First-principles data

ZrTi5C6 in C2/m by phonons alone in r2SCAN, at 300 K => electron λ_mfp (300 K, r2SCAN, any SOC correction applied) 19.3 nm, r2SCAN electron-phonon resistivity at 300 K, SOC-corrected where applicable 14.90 μΩ·cm